Computed values

formula; symmetry; case; functional; result
molybdenum phosphide; P6̄m2, no. 187; vacancy-mediated Re diffusion, on Mo's site, paired with a vacancy of Mo; r2SCAN; "rhenium Bader net charge in the minimum-energy state 0.39 e; magnetic moment of Re in the lowest-energy state 0 Bohr magnetons; ΔV_rel (ground state) -4.4 Å^3; closest Re-P contact in the lowest-energy structure 2.43 Å"
trimolybdenum silicide; Pm3̄n, no. 223; vacancy-mediated Re diffusion, on Mo's site, paired with a vacancy of Mo; r2SCAN; "rhenium Bader net charge in the minimum-energy state -0.54 e; magnetic moment of Re in the lowest-energy state 0 Bohr magnetons; ΔV_rel (ground state) -6.9 Å^3; closest Re-Mo contact in the lowest-energy structure 2.45 Å; closest Re-Si contact in the lowest-energy structure 2.68 Å"